PBE+D3(BJ) gives ZnSnF6 (Pm) (+1% biaxial strain in the (100) plane) (remark: doubtful) a hole effective mass mh* harmonically averaged over directions of 8.807 m_0.
GGA-PBEsol predicts that Cd2Sc2AlGaO8 (Pm) (on the lattice of Mg2Sc2AlGaO8) (remark: doubtful) has a hole effective mass mh* harmonically averaged over directions of 2.551 m_0.
r²SCAN gives actinium trichloride (#176) (remark: doubtful) a hole effective mass mh* harmonically averaged over directions of 1.722 m_0.
GGA-PBEsol gives NbAu₃Se₄ (#215) a hole effective mass mh* harmonically averaged over directions of 0.466 m_0, a G_VRH of 15.11 GPa, an E_Hill of 39.67 GPa, a stiffness matrix element C11 of 66.27 GPa and a stiffness matrix element C12 of 19.90 GPa.
GGA-PBEsol gives PbSrTl₂I₆ (#12) a hole effective mass mh* harmonically averaged over directions of 1.308 m_0.
GLLB-SC gives ordered Hf₀.₅Zr₀.₅O₂ (#59) (+1% (001) biaxial strain) (remark: doubtful) a hole effective mass mh* harmonically averaged over directions of 1.635 m_0.
GGA-PBE gives ordered Hg₀.₅Zn₀.₅S (#186) a hole effective mass mh* harmonically averaged over directions of 0.157 m_0.
DFT-LDA predicts that CaRbBr₂I (#51) (uniaxial [001] strain of -1.2%) (remark: doubtful) has a hole effective mass mh* harmonically averaged over directions of 1.079 m_0.